Computed values

SevenNet-0+D3(BJ) (machine-learned potential) run on PtSiS in Pca2₁, #29 finished: bulk elastic modulus = 167 GPa